CH3NHC(ads) → CH2NHC(ads) + H(ads) on Ni-terminated δ-Ni2Si(100) (axes b < a < c) by harmonic transition-state theory on r²SCAN+rVV10//rev-vdW-DF2 (remark: the same calculation in rev-vdW-DF2 missed its lab check on barriers) -> log10 k_fwd (s⁻¹) at 200 °C 2.1, log10 k_fwd (s⁻¹) at 300 °C 3.9, log10 k_fwd (s⁻¹) at 400 °C 5.3, log10 k_b (s⁻¹ per site, unit coverages) at 300 °C 8.4
surface step NH3* + F* → NH2* + HF* on the (211) face of rhodium by harmonic transition-state theory on r²SCAN+rVV10//rev-vdW-DF2 (remark: the same calculation in rev-vdW-DF2 missed its lab check on barriers; a lower minimum lies just before the saddle; the slab's lower magnetic state isn't used) -> log10 of the forward reaction rate per site in s⁻¹ at unit coverages and 200 °C 4.6, log10 of the forward reaction rate per site in s⁻¹ at unit coverages and 300 °C 5.8, log10 of the forward reaction rate per site in s⁻¹ at unit coverages and 400 °C 6.7
*BHN(CH3)2 → *BN(CH3)2 + *H over Mo(110) by harmonic transition-state theory on r²SCAN+rVV10//rev-vdW-DF2 (remark: the same calculation in rev-vdW-DF2 missed its lab check on barriers) -> log10 k_fwd (s⁻¹) at 200 °C 10.7, log10 k_fwd (s⁻¹) at 300 °C 11.1, log10 k_fwd (s⁻¹) at 400 °C 11.5, log10 k_b (s⁻¹ per site, unit coverages) at 300 °C 9.8
*CH3C(CH)C(CH2)(CH3)O → *CH3C(C)C(CH2)(CH3)O + *H over Ru(0001) by harmonic transition-state theory on rev-vdW-DF2 (remark: this method missed its lab check on barriers) -> log10 k_fwd (s⁻¹) at 200 °C 12.9, log10 k_fwd (s⁻¹) at 300 °C 13.0, log10 k_fwd (s⁻¹) at 400 °C 13.1, log10 k_b (s⁻¹ per site, unit coverages) at 300 °C 7.5
elementary step Ti(NH)Br4* → TiBr4* + NH* on TiN(100) with mixed N/Ti termination by harmonic transition-state theory on rev-vdW-DF2 (remark: this method missed its lab check on barriers) -> log10 k_fwd (s⁻¹) at 200 °C -9.7, log10 k_fwd (s⁻¹) at 300 °C -5.8, log10 k_fwd (s⁻¹) at 400 °C -3.0, log10 k_b (s⁻¹ per site, unit coverages) at 300 °C -2.9
C6* (chain) → 2 CCC* on Ir(211), chain-C6: a chain of bare carbon atoms by harmonic transition-state theory on rev-vdW-DF2 (remark: this method missed its lab check on barriers; a much lower path may exist) -> log10 k_fwd (s⁻¹) at 200 °C -6.3, log10 k_fwd (s⁻¹) at 300 °C -2.7, log10 k_fwd (s⁻¹) at 400 °C -0.2, log10 k_b (s⁻¹ per site, unit coverages) at 300 °C -5.8
the reaction CH2C* → CHC* + H* on Al/Sc-terminated Al3Sc(111) by harmonic transition-state theory on optB88-vdW//rev-vdW-DF2 (remark: the same calculation in rev-vdW-DF2 missed its lab check on barriers) -> log10 k_fwd (s⁻¹) at 200 °C 3.3, log10 k_fwd (s⁻¹) at 300 °C 5.0, log10 k_fwd (s⁻¹) at 400 °C 6.2, log10 k_b (s⁻¹ per site, unit coverages) at 300 °C 5.9
conversion of Ta(CH3C(CH2)CH3)Cl4* to TaCl4* plus CH3C(CH2)CH3* on the Al3Ta(110) slab terminated by aluminum by harmonic transition-state theory on rev-vdW-DF2 (remark: this method missed its lab check on barriers) -> log10 k_fwd (s⁻¹) at 200 °C 8.8, log10 k_fwd (s⁻¹) at 300 °C 9.4, log10 k_fwd (s⁻¹) at 400 °C 9.9
the reaction CH3C(O)CHC(CH2)O* → CH2C(O)CHC(CH2)O* + H* on Ni(111) by harmonic transition-state theory on optB88-vdW//rev-vdW-DF2 (remark: the same calculation in rev-vdW-DF2 missed its lab check on barriers) -> log10 k_fwd (s⁻¹) at 200 °C 7.0, log10 k_fwd (s⁻¹) at 300 °C 8.0, log10 k_fwd (s⁻¹) at 400 °C 8.7, log10 k_b (s⁻¹ per site, unit coverages) at 300 °C 8.3
reaction Ti(N(CH3)2)(Cp)* → Ti(N(CH3)2)* + (Cp)* on Si-terminated TiSi(210) (axes b < c < a) by harmonic transition-state theory on RPBE//rev-vdW-DF2 -> log10 k_fwd (s⁻¹) at 200 °C -8.9, log10 k_fwd (s⁻¹) at 300 °C -5.0, log10 k_fwd (s⁻¹) at 400 °C -2.2, log10 k_b (s⁻¹ per site, unit coverages) at 300 °C 6.0
CH3CH2CH2CH* dissociation into CH3CH2CH2C* and H* on the Si-terminated C49-TiSi2(021) surface (a < c < b) by harmonic transition-state theory on r²SCAN+rVV10//rev-vdW-DF2 (remark: the same calculation in rev-vdW-DF2 missed its lab check on barriers) -> log10 k_fwd (s⁻¹) at 200 °C 6.5, log10 k_fwd (s⁻¹) at 300 °C 7.6, log10 k_fwd (s⁻¹) at 400 °C 8.4, log10 k_b (s⁻¹ per site, unit coverages) at 300 °C 2.7
reaction SiCl* → Cl* + Si* on Mo/Si-terminated tetragonal MoSi2(110) by harmonic transition-state theory on optB88-vdW//rev-vdW-DF2 (remark: the same calculation in rev-vdW-DF2 missed its lab check on barriers; an earlier saddle may be higher) -> log10 k_fwd (s⁻¹) at 200 °C 12.1, log10 k_fwd (s⁻¹) at 300 °C 12.1, log10 k_fwd (s⁻¹) at 400 °C 12.2, log10 k_b (s⁻¹ per site, unit coverages) at 300 °C 8.4
step in which adsorbed Al(CH3)2 and adsorbed CuI react to give adsorbed Al(CH3)2I and adsorbed Cu on Al-terminated θ-CuAl2(001) by harmonic transition-state theory on rev-vdW-DF2 (remark: this method missed its lab check on barriers) -> log10 of the forward reaction rate per site in s⁻¹ at unit coverages and 200 °C 5.4, log10 of the forward reaction rate per site in s⁻¹ at unit coverages and 300 °C 6.6, log10 of the forward reaction rate per site in s⁻¹ at unit coverages and 400 °C 7.4
the reaction Al(CH3)2F* → Al(CH3)2* + F* on Al/Ni-terminated NiAl(110) by harmonic transition-state theory on RPBE//rev-vdW-DF2 -> log10 k_fwd (s⁻¹) at 200 °C 8.3, log10 k_fwd (s⁻¹) at 300 °C 9.2, log10 k_fwd (s⁻¹) at 400 °C 9.8, log10 k_b (s⁻¹ per site, unit coverages) at 300 °C 12.1, log₁₀ of the surface reaction probability per collision from the gas phase at 300 °C -4.5
fragmentation of adsorbed SiCl3N(CH3)2 into N(CH3)2 and SiCl3 adspecies on Si-terminated t-WSi2(112) by harmonic transition-state theory on RPBE//rev-vdW-DF2 (remark: only an estimate, as no saddle converged; the reactant is unbound in this method, so this means little) -> log10 k_fwd (s⁻¹) at 200 °C 0.0, log10 k_fwd (s⁻¹) at 300 °C 2.3, log10 k_fwd (s⁻¹) at 400 °C 3.9
*Ta(NH2)Cl2 → *Ta(HCl)(NH)Cl on ε-TaN(10-11) (N-terminated) by harmonic transition-state theory on r²SCAN+rVV10//rev-vdW-DF2 (remark: the same calculation in rev-vdW-DF2 missed its lab check on barriers) -> log10 k_fwd (s⁻¹) at 200 °C -13.5, log10 k_fwd (s⁻¹) at 300 °C -8.7, log10 k_fwd (s⁻¹) at 400 °C -5.3, common logarithm of the rate constant of the back reaction in s⁻¹ at 300 °C 4.2
surface reaction cyclo[C(O)CH2CHCHCHCHCH2CH](ads) → cyclo[C(O)CH2CHCHCHCHCHCH](ads) + H(ads) on Cu(111) by harmonic transition-state theory on optB88-vdW//rev-vdW-DF2 (remark: the same calculation in rev-vdW-DF2 missed its lab check on barriers) -> log10 k_fwd (s⁻¹) at 200 °C 4.6, log10 k_fwd (s⁻¹) at 300 °C 6.1, log10 k_fwd (s⁻¹) at 400 °C 7.2, log10 k_b (s⁻¹ per site, unit coverages) at 300 °C 5.8
the reaction Ru(chd)(CO)* → Ru(chd)* + CO* on Ru/Si-terminated CsCl-type RuSi(110), chd: 1,3-cyclohexadiene by harmonic transition-state theory on r²SCAN+rVV10//rev-vdW-DF2 (remark: the same calculation in rev-vdW-DF2 missed its lab check on barriers) -> log10 k_fwd (s⁻¹) at 200 °C 5.2, log10 k_fwd (s⁻¹) at 300 °C 6.5, log10 k_fwd (s⁻¹) at 400 °C 7.4, log10 k_b (s⁻¹ per site, unit coverages) at 300 °C 7.2